La8AuZn2 in C2/m, (100) surface, 9.0 Å film by HSE06 => density of states within about 0.2 eV of the Fermi energy 0.874 states/eV per atom
(010) Si3 Ti2 V1 surface in Amm2, #38, 5.6 Å slab by LDA => density of states within about 0.2 eV of the Fermi energy 0.806 states/eV per atom
La4YAu5 in P4/mmm by TM => density of states within about 0.2 eV of the Fermi energy 0.939 states/eV per atom
(10-10) D019 Fe₃Ga surface in P6₃/mmc, #194, 13.2 Å slab by PBEsol => density of states within about 0.2 eV of the Fermi energy 0.950 states/eV per atom, spin polarization near EF -5.49 %, largest on-site spin moment 2.375 Bohr magnetons
VNi in P4/nmm, (100) surface, 8.8 Å film by MVS => density of states within about 0.2 eV of the Fermi energy 1.218 states/eV per atom
YPt2Pd3 in R-3m, (0001) surface, 7.0 Å film by r2SCAN+SOC (remark: doubtful) => density of states within about 0.2 eV of the Fermi energy 0.866 states/eV per atom
Zr3Pt2AuAl3 in P-62m, (10-10) surface, 17.7 Å film by SOGGA => density of states within about 0.2 eV of the Fermi energy 0.582 states/eV per atom
MgGa5 in C2/m, (110) surface, 11.0 Å film by LDA (remark: doubtful) => density of states within about 0.2 eV of the Fermi energy 0.370 states/eV per atom
La4YCu5 in P4/mmm by r²SCAN => density of states within about 0.2 eV of the Fermi energy 0.785 states/eV per atom
Zr2Ir in I4/mcm, (101) surface, 4.3 Å film by PBEsol => density of states within about 0.2 eV of the Fermi energy 1.195 states/eV per atom
HfTi2Se6 in P-31m, sheet, 2 layers by vdW-DF3-opt1 => density of states within about 0.2 eV of the Fermi energy 0.257 states/eV per atom
(101) Ni1 Ru4 Y5 surface in P4/mmm, #123, 9.9 Å slab by r²SCAN => density of states within about 0.2 eV of the Fermi energy 0.729 states/eV per atom
(11-20) Ba1 Cu1 Zn2 surface in R3m, #160, 6.5 Å slab by PBEsol => density of states within about 0.2 eV of the Fermi energy 0.449 states/eV per atom
As2 Au1 Hf6 in P-62m, #189 by rev-vdW-DF2 => density of states within about 0.2 eV of the Fermi energy 0.581 states/eV per atom
Fe1 Mn1 in R-3m, #166 by PBEsol (remark: doubtful: the cells may be in different spin or electronic states, so their differences needn't come from the stated change) => density of states within about 0.2 eV of the Fermi energy 1.588 states/eV per atom, spin polarization near EF 6.88 %, largest on-site spin moment 0.227 Bohr magnetons
(100) Ge3 La1 Os1 surface in I4mm, #107, 4.4 Å slab by PBEsol => density of states within about 0.2 eV of the Fermi energy 0.557 states/eV per atom